HSE06 hybrid DFT run on CoAl2SeO8 (Cmmm) finished: calculated band-gap energy = 1.82 eV
GAM run on HfSi₄C₄Sn (Cm), (001) in-plane biaxial strain of -1.5% finished: atomic volume = 13.3 Å^3/atom
DFT (PBEsol) run on Ca₂LaNaSe₄ (Cmmm) finished: electron band mass = 0.45 m_e
HSE06+D3 run on Kr (P6₃/mmc) finished: calculated density = 2.417 g/cm3 [experiment: Kr (fcc, Fm-3m): density = 3000 kg/m³]
r2SCAN meta-GGA run on Ca₂HfNb₃Ir₄ (C222) finished: atomic volume = 20.9 Å^3/atom
DFT-LDA run on BeHgZnS3 (Imm2) finished: calculated band-gap energy = 1.10 eV
r2SCAN meta-GGA run on Cs₂YScSe₄ (P3̄m1) finished: formation energy from the elements = -1.93 eV per atom
r2SCAN meta-GGA run on Mg₃Hg₄Se₂Te₅ (R3m) finished: calculated band-gap energy = 0.18 eV
TASK run on Mn₂AlB₂ MAB phase (Cmmm), (001) in-plane biaxial strain of -1.2% finished: net magnetic moment μ = 0.93 Bohr magnetons per atom
evGW0@r2SCAN run on Sr₄As₂O (I4mm) finished: calculated direct band gap = 2.331 eV
rMS-RPBEl run on Ru₃Ni (Cmmm), at the lattice parameters of Fe₃Ni finished: calculated band-gap energy = 0.00 eV
N12 run on Pb₅CdSn₂Te₈ (Cm) finished: atomic volume = 33.1 Å^3/atom
DFT (PBEsol) run on MnPtS₂ (R3̄m), ferromagnetic (112̄0) planes stacked antiferromagnetically finished: calculated density = 8.717 g/cm3, average nearest-neighbor distance = 2.248 angstrom
HSE06 hybrid DFT run on Li₂CuPS₄ (I4̄2m) finished: strong-absorption edge at α = 10 × 10⁴ cm⁻¹ = 3.296 eV, reflectivity R(λ = 589 nm) = 18.96 %, real part of the complex refractive index at 589 nm = 2.542, extinction coefficient at 589 nm = 0.000, real part of the complex refractive index at 193 nm = 2.630, extinction coefficient at 193 nm = 1.324
HISS run on Hf₄CrC₂N₃ (I4mm) (remark: not the ground state) finished: calculated band-gap energy = 0.00 eV
PET-OMat-S (machine-learned potential) run on Li₂CdSTe (P3m1), (0001) in-plane biaxial strain of +4.5% finished: atomic volume = 24.0 Å^3/atom